InGaZnO<sub>4</sub> (amorphous), random atom, defect-free; LAK ΔSCF on r2SCAN geometries (remark: not checked against measurements; a learned potential made the glass); core-level Zn 2p binding-energy shift (relative to its element's mean in the defect-free film, mean over the 5 sites where it's bonded to 5 O): -0.06 eV
amorphous indium zinc oxide with an atomic In:Zn ratio of 1:3, Zn atom (neighbours O at 1.97, 1.98 and 2.03 Å; H at 1.68 Å; nearest metal Zn at 2.91 Å; 1.68 Å from the defect) at an O vacancy holding one H (charge +1; as H on metal; the missing O was bonded to 1 In and 3 Zn; nearest metals Zn at 2.0 Å, Zn at 2.0 Å, In at 2.4 Å, Zn at 2.4 Å and Zn at 3.2 Å); r2SCAN ΔSCF (remark: not checked against measurements; a learned potential made the glass; without the cell's charged background, about 0.2 eV higher per unit of positive charge); core-level Zn 2p binding-energy shift (relative to its element's mean in the defect-free film): 0.41 eV
amorphous indium zinc oxide with an atomic In:Zn ratio of 1:2, Zn atom (with a share of the trapped electrons; neighbours O at 1.93, 1.98 and 2.01 Å; nearest metal In at 2.77 Å; 2.1 Å from the defect) at an O vacancy (charge 0; the missing O was bonded to 3 In and 1 Zn; nearest metals In at 1.2 Å, Zn at 2.1 Å, In at 2.3 Å, In at 3.1 Å and In at 3.2 Å); r2SCAN ΔSCF (remark: not checked against measurements; a learned potential made the glass; the structure isn't a minimum in HSE06); core-level Zn 2p binding-energy shift (relative to its element's mean in the defect-free film): -0.11 eV